Simulation summary

formula, symmetry, method, remark, α_⊥c(300 K) [ppm/K], linear expansion coefficient α_∥c at room temperature [ppm/K]
Al2 N1 P1, No. 156, GGA-PBEsol, doubtful, 6.336, 1.189